Crystal & Symmetry & Case & Functional & Result \\
\hline
Zn2Ga2S2Se3 & P-3m1 & - & PET-MAD-S 1.6+D3(BJ) (machine-learned potential) & shear modulus (Hill average) 22.24 GPa; Young's modulus (Hill average) 57.20 GPa; elastic constant C11 109.5 GPa; elastic constant C12 43.70 GPa; elastic constant C13 16.55 GPa; elastic constant C33 58.58 GPa \\
ordered Cs0.5Na0.5CdSb & P-3m1, no. 164 & - & PET-MAD-S 1.6 (machine-learned potential) & shear modulus (Hill average) 14.87 GPa; Young's modulus (Hill average) 36.90 GPa; elastic constant C11 58.64 GPa; elastic constant C12 16.55 GPa; elastic constant C13 13.61 GPa; elastic constant C33 26.07 GPa \\
BMg3N3 & P4/mmm, no. 123 & - & WC & shear modulus (Hill average) 52.92 GPa; Young's modulus (Hill average) 138.2 GPa; elastic constant C11 272.8 GPa; elastic constant C12 26.36 GPa; elastic constant C13 50.93 GPa; elastic constant C33 267.6 GPa \\
Cd2SnSe3S & Cm & Cm order with 50% unlike pairs & PET-OMAD-S (machine-learned potential) & shear modulus (Hill average) 14.84 GPa; Young's modulus (Hill average) 38.32 GPa; highest zone-centre vibration of the computed cell 285.6 cm⁻¹; energy relative to the P1 order 46.15 meV/atom; Poisson's ratio (Hill average) 0.291; longitudinal speed of sound in a polycrystal 3.050 km/s \\
GeRu7Si6 & P4/mmm, no. 123 & - & MACE-MPA-0 (machine-learned potential) & shear modulus (Hill average) 110.9 GPa; Young's modulus (Hill average) 296.3 GPa; elastic constant C11 532.0 GPa; elastic constant C12 182.8 GPa; elastic constant C13 195.2 GPa; elastic constant C33 502.9 GPa \\
K2O2Pd & Cmc2_1, no. 36 & - & MACE-MPA-0 (machine-learned potential) & shear modulus (Hill average) 14.60 GPa; Young's modulus (Hill average) 39.16 GPa; Poisson's ratio (Hill average) 0.341; longitudinal speed of sound in a polycrystal 3.842 km/s; transverse speed of sound in a polycrystal 1.887 km/s; elastic Debye temperature 242.8 K \\
Au4MnGa & Cmmm & - & MACE-MPA-0 (machine-learned potential) & shear modulus (Hill average) 18.91 GPa; Young's modulus (Hill average) 53.93 GPa; Poisson's ratio (Hill average) 0.426; longitudinal speed of sound in a polycrystal 3.167 km/s; transverse speed of sound in a polycrystal 1.140 km/s; elastic Debye temperature 148.9 K \\
Fe3CoNi8 & C2/m & - & MEAM (force field) & shear modulus (Hill average) 93.05 GPa; Young's modulus (Hill average) 240.0 GPa; Poisson's ratio (Hill average) 0.290; longitudinal speed of sound in a polycrystal 6.056 km/s; transverse speed of sound in a polycrystal 3.295 km/s; elastic Debye temperature 488.6 K \\
Pt5RhRu4 & P4/mmm, no. 123 & - & PBEsol & shear modulus (Hill average) 160.9 GPa; Young's modulus (Hill average) 412.0 GPa; elastic constant C11 515.8 GPa; elastic constant C12 183.3 GPa; elastic constant C13 238.8 GPa; elastic constant C33 459.8 GPa \\
ClLa2NO & P3m1, no. 156 & - & SevenNet-l3i5 (machine-learned potential) & shear modulus (Hill average) 19.48 GPa; Young's modulus (Hill average) 52.23 GPa; elastic constant C11 107.6 GPa; elastic constant C12 63.33 GPa; elastic constant C13 30.94 GPa; elastic constant C33 61.85 GPa \\
Ge2RuTa5 & P-4m2, no. 115 & - & MACE-MPA-0 (machine-learned potential) & shear modulus (Hill average) 83.79 GPa; Young's modulus (Hill average) 225.5 GPa; elastic constant C11 376.7 GPa; elastic constant C12 164.3 GPa; elastic constant C13 170.8 GPa; elastic constant C33 433.1 GPa \\
AuCoS2 & R-3m & - & PBEsol & shear modulus (Hill average) 45.74 GPa; Young's modulus (Hill average) 122.5 GPa; elastic constant C11 173.1 GPa; elastic constant C12 69.18 GPa; elastic constant C13 89.48 GPa \\
Co3Fe3Pt4 & P3m1, no. 156 & - & MACE-MPA-0 (machine-learned potential) & shear modulus (Hill average) 56.47 GPa; Young's modulus (Hill average) 154.8 GPa; elastic constant C11 328.3 GPa; elastic constant C12 172.3 GPa; elastic constant C13 122.5 GPa; elastic constant C33 315.1 GPa \\
Pb3Cd2Se5 & R-3m & - & SevenNet-0 (machine-learned potential) & shear modulus (Hill average) 19.02 GPa; Young's modulus (Hill average) 50.70 GPa; elastic constant C11 69.95 GPa; elastic constant C12 39.51 GPa; elastic constant C13 39.68 GPa; elastic constant C33 76.69 GPa \\
Co2Ge2PdPt & P3m1, no. 156 & - & PET-OMat-S (machine-learned potential) & shear modulus (Hill average) 35.40 GPa; Young's modulus (Hill average) 97.65 GPa; elastic constant C11 240.6 GPa; elastic constant C12 163.8 GPa; elastic constant C13 116.8 GPa; elastic constant C33 115.3 GPa \\
HfSiW & P-62m, no. 189 & - & PET-OMat-S (machine-learned potential) & shear modulus (Hill average) 94.43 GPa; Young's modulus (Hill average) 243.3 GPa; elastic constant C11 322.2 GPa; elastic constant C12 135.1 GPa; elastic constant C13 144.9 GPa; elastic constant C33 243.6 GPa \\